monoclinic ordered InP₀.₆As₀.₄ in C2/m, #12, Ge_P defect (site 2 of 2), 1 in 9; PET-OMAD-S (machine-learned potential); substitutional energy: 0.6 eV
rhombohedral Zn₃Hg₂S₃Se₂ in R3m, #160, I_Se defect (site 1 of 2), 1 in 8; DFT (r2SCAN); substitutional energy: 1.1 eV